First-principles data

At the r²SCAN level, monoclinic Ta2SiGe3 (C2) shows a density of states within about 0.2 eV of the Fermi level of 0.271 states/eV per atom, a Drude plasma energy (mean over directions) of 3.864 eV and a resistivity times mean free path, ρλ (mean over directions) of 20.81 10⁻¹⁶ Ω m².

At the LAK level, hexagonal HgWN2 (P6_3/mmc) shows a density of states within about 0.2 eV of the Fermi level of 0.397 states/eV per atom.

According to LDA, trigonal GeSn6C (P3m1) (under biaxial strain of +1.2% in the (0001) plane) has a density of states within about 0.2 eV of the Fermi level of 0.309 states/eV per atom.

According to r²SCAN, orthorhombic MoIr (Cmmm) has a density of states within about 0.2 eV of the Fermi level of 0.815 states/eV per atom and a mean Fermi velocity of 3.877 10⁵ m/s.

At the r²SCAN level, orthorhombic SrAgZn2Sn (Imm2) shows a density of states within about 0.2 eV of the Fermi level of 0.429 states/eV per atom, a Drude plasma energy (mean over directions) of 5.637 eV and a resistivity times mean free path, ρλ (mean over directions) of 12.90 10⁻¹⁶ Ω m².

According to LDA, cubic MgScAuCu (F-43m) has a density of states within about 0.2 eV of the Fermi level of 0.553 states/eV per atom and a mean Fermi velocity of 5.946 10⁵ m/s.

According to rev-vdW-DF2, orthorhombic AgLaY (Cmcm) has a density of states within about 0.2 eV of the Fermi level of 1.089 states/eV per atom.

At the HSE06 level, tetragonal TiPtPdZn (I-4m2) (using the ScPtPdZn cell parameters) shows a density of states within about 0.2 eV of the Fermi level of 0.226 states/eV per atom and a mean Fermi velocity of 2.975 10⁵ m/s.

At the r²SCAN level, cubic Ta2TiIr (Fm-3m) shows a density of states within about 0.2 eV of the Fermi level of 0.649 states/eV per atom and a mean Fermi velocity of 4.131 10⁵ m/s.

At the r²SCAN level, ScAg2In (Fm-3m) shows a density of states within about 0.2 eV of the Fermi level of 0.372 states/eV per atom, a mean Fermi velocity of 6.444 10⁵ m/s, a Drude plasma energy (mean over directions) of 4.672 eV and a resistivity times mean free path, ρλ (mean over directions) of 15.02 10⁻¹⁶ Ω m².

At the HSE06 level, hexagonal Zr3Pt2RuZn3 (P-62m) shows a density of states within about 0.2 eV of the Fermi level of 0.602 states/eV per atom.

At the LDA level, SnPbGe4 (Imm2) (+4.5% shear strain between [010] and [100]) shows a density of states within about 0.2 eV of the Fermi level of 0.164 states/eV per atom, an energy relative to the unstrained cell of 3.263 meV/atom and a shear stress of 0.854 GPa.